{"formula": "Ga vacancy point defect near the junction of GaN(0001) and Al0.5Ga0.5N lattice-coherent with it in the plane", "case": "interface 2: N-polar GaN(000-1) in contact with Al0.5Ga0.5N, site 6.0 Å into Al0.5Ga0.5N with 4 N neighbours", "xc": "HSE06", "remark": "one site in one model; a metastable level; the defect moves or rebonds away from this site; this method missed its lab check", "Et − Ev (+3/+2), GaN [eV]": 0.83, "EC − Et (+3/+2, GaN) [eV]": 2.38, "Et − Ev (+3/+2), Al0.5Ga0.5N [eV]": 1.30, "EC − Et (+3/+2, Al0.5Ga0.5N) [eV]": 2.85}
{"formula": "interface-adjacent H interstitial at the coherent Al0.25Ga0.75N/GaN(0001) heterointerface", "case": "in GaN, 2.7 Å from the Ga-face GaN(0001)/Al0.25Ga0.75N interface (no. 1), bonded to 1 N for q = +1 and 3 Ga for q = -1", "xc": "HISS", "remark": "one site in one model; one charge is only metastable; its depth differs with its charge; the same calculation in HSE06 missed its lab check", "Et − Ev (+1/0), GaN [eV]": 4.30}
{"formula": "O vacancy near the interface of SiO2 deposited on the polar faces of GaN", "case": "5.9 Å deep in a-SiO2 on N-face GaN (000-1), interface 2, 2 Si neighbours", "xc": "HSE06", "remark": "one site in one model; includes a wider rearrangement of the stack; not converged with the cell's size; this method missed its lab check", "Et − Ev (+2/0), GaN [eV]": 2.23, "EC − Et (+2/0, GaN) [eV]": 0.98, "thermodynamic charge-state transition energy (+2/0) measured from the valence band top of amorphous SiO2 [eV]": 3.26, "conduction band minimum of amorphous SiO2 minus the (+2/0) charge transition level [eV]": 4.22}
{"formula": "an N dangling bond (backed by two Si) near the interface of Si3N4 on the polar faces of GaN", "case": "3.3 Å into the amorphous Si3N4 from interface 1, the Ga face, (0001), of GaN against Si3N4", "xc": "HSE06", "remark": "one site in one model; one charge is only metastable; the glass itself may hold the carrier; this method missed its lab check", "Et − Ev (+1/0), GaN [eV]": 0.15, "EC − Et (+1/0, GaN) [eV]": 3.06, "thermodynamic charge-state transition energy (+1/0) measured from the valence band top of amorphous Si3N4 [eV]": -0.28, "conduction band minimum of amorphous Si3N4 minus the (+1/0) charge transition level [eV]": 4.73}
{"formula": "near-interface H_i at the GaN(0001)/Al2O3 interface", "case": "GaN side of interface 2, 5.1 Å in, N face (000-1) against Al2O3, bonds to 1 N when q = +1, to 3 Ga when q = -1", "xc": "HSE06", "remark": "one site in one model; this method missed its lab check", "Et − Ev (+1/-1), GaN [eV]": 2.87, "EC − Et (+1/-1, GaN) [eV]": 0.34, "thermodynamic charge-state transition energy (+1/-1) measured from the valence band top of amorphous Al2O3 [eV]": 4.35, "conduction band minimum of amorphous Al2O3 minus the (+1/-1) charge transition level [eV]": 1.08}
{"formula": "O vacancy close to the GaN(0001)/HfO2 interface", "case": "2.5 Å deep in a-HfO2 on Ga-face GaN (0001), interface 1, 3 Hf neighbours", "xc": "HISS", "remark": "one site in one model; the defect moves or rebonds away from this site; a lower structure may be missing; the same calculation in HSE06 missed its lab check", "Et − Ev (+2/0), GaN [eV]": 3.74}
{"formula": "N dangling bond (backed by three Ga) near the interface of Al2SiO5 on GaN(0001)", "case": "1.2 Å deep in GaN, interface 2, N-face (000-1) GaN/Al2SiO5", "xc": "r2SCAN", "remark": "one site in one model; the same calculation in HSE06 failed its lab check on Si and SiC", "Et − Ev (+1/0), GaN [eV]": 0.30, "Et − Ev (0/-1), GaN [eV]": 1.13}